Computed values

1. HgAlGaS4 [P2], superlattice period 2 + 2: DFT (PBEsol) (remark: doubtful) hole effective mass (harmonic mean over directions) 0.447 m0
2. ZrWN2 [P-6m2]: revTPSS DOS within ~0.4 eV of E_F 0.186 states/eV per atom
3. TiMoSeS [P3m1]: DFT (PBEsol) formation enthalpy -0.84 eV atom⁻¹
4. SnS2, 2D form, 180°-twisted bilayer, S-on-S stacking: DFT-LDA calculated E_g^dir 1.534 eV
5. InAlPSb [P3m1]: MACE-MPA-0 (machine-learned potential) elastic stiffness coefficient c44 22.33 GPa, highest Gamma-point phonon wavenumber of the calculated cell 397.9 1/cm, Poisson's ratio ν_H in the Hill approximation 0.310, Vickers hardness (empirical model) 3.833 GPa, longitudinal sound speed in the polycrystalline material 4.607 km s⁻¹, transverse sound velocity v_t of the polycrystalline aggregate 2.416 km s⁻¹
6. Ge4SSeTe2 [Pm]: GLLB-SC hole effective mass (harmonic mean over directions) 0.239 m0
7. Ga3AlAs4 [Amm2]: PET-MAD-S 1.6 (machine-learned potential) formation enthalpy -0.49 eV atom⁻¹
8. LiCuClBr [Pm], 1 + 1 superlattice: DFT (PBEsol) mean atomic volume 21.0 A^3/atom
9. CdMgZn2S4 [P3m1]: DFT-LDA hole effective mass (harmonic mean over directions) 0.490 m0
10. HfZrS2TeSe [P3m1], superlattice period 2 + 2: DFT (PBEsol) (remark: doubtful: it includes the strain energy of another functional's geometry) formation enthalpy -1.35 eV atom⁻¹
11. In6AsPSb4 [P3m1], superlattice period 2 + 2: DFT (PBEsol) mean atomic volume 32.0 A^3/atom
12. SnGe3Se2S2 [Pm], superlattice period 1 + 1: PET-OMat-S (machine-learned potential) Voigt–Reuss–Hill shear modulus 19.64 GPa, Hill-averaged Young's modulus 49.40 GPa, highest Gamma-point phonon wavenumber of the calculated cell 222.0 1/cm, Poisson's ratio ν_H in the Hill approximation 0.258, longitudinal sound speed in the polycrystalline material 3.534 km s⁻¹, transverse sound velocity v_t of the polycrystalline aggregate 2.019 km s⁻¹
13. Hf5Nb [Cm]: MS2 (remark: doubtful: it includes the strain energy of another functional's geometry) formation enthalpy 0.10 eV atom⁻¹
14. NaAgCl2 [P4/mmm], superlattice period 1 + 1: DFT (PBE) calculated bandgap 1.35 eV
15. Ti6AlInC2 [Pmma], superlattice period 2 + 2: DFT-LDA DOS within ~0.4 eV of E_F 0.677 states/eV per atom
16. TaNb2N3 [Cm]: MACE-MPA-0 (machine-learned potential) mean atomic volume 10.9 A^3/atom
17. InSe, 2D form, 180°-twisted bilayer, Se-on-Se stacking: PBE+D3(BJ) electron affinity 4.53 eV
18. FeNiB2 [Pmc2_1]: r2SCAN meta-GGA DOS within ~0.4 eV of E_F 0.358 states/eV per atom
19. Cd2SeSO8 [C2/m], 2 + 2 superlattice: DFT (PBE) effective mass of electrons 0.44 m0
20. Al2AsP [R3m], superlattice period 1 + 1: PBE+D3(BJ) Voigt–Reuss–Hill shear modulus 43.50 GPa, Hill-averaged Young's modulus 110.6 GPa, Poisson's ratio ν_H in the Hill approximation 0.271, Vickers hardness (empirical model) 6.568 GPa, longitudinal sound speed in the polycrystalline material 6.702 km s⁻¹, transverse sound velocity v_t of the polycrystalline aggregate 3.756 km s⁻¹
21. TlPbI3 [Cmcm]: MS2 (remark: doubtful: it includes the strain energy of another functional's geometry) formation enthalpy -0.71 eV atom⁻¹
22. WSSe, sheet: HSE06 hybrid DFT (remark: doubtful) electron affinity 3.08 eV
23. SnPbGeSi [Pmm2], superlattice period 1 + 1: DFT (PBEsol) density 6.110 g/cc, mean NN distance 2.640 Å, cell parameter a 4.336 Å, unit-cell edge length b 4.344 Å, unit-cell parameter c 6.156 Å, average nearest-neighbor distance around Sn (CN = 4) 2.635 Å
24. CdSc2Se4, 2D form, bilayer, 180° twist, Se on top of Sc: PBE+D3(BJ) cell parameter a 4.156 Å, mean NN distance 2.554 Å, thickness between the outermost atoms 22.84 Å, centre-to-centre interlayer spacing 12.96 Å